Computed values

| Formula | Space group | System | Functional | Remark | Normal Hall coefficient at 295 K (low field along a, negative for n-type conduction) [×10⁻¹⁰ m³/C] | Ordinary Hall coefficient R_0 in the low-field limit (T = 295 K, H ∥ c, negative for electrons) [×10⁻¹⁰ m³/C] | low-field ordinary Hall constant at 295 K, averaged over field directions (positive if hole-like) [×10⁻¹⁰ m³/C] |
|---|---|---|---|---|---|---|---|
| K2Mg5Sn3 | I4/mmm | structure optimized with r2SCAN | LAK + Boltzmann transport with a constant mean free path | the same calculation in r2SCAN missed its lab check; a component's sign depends on the scattering that is assumed; so anisotropic that a polycrystal's value can lie far from the mean | -18.0 | 23.2 | -4.24 |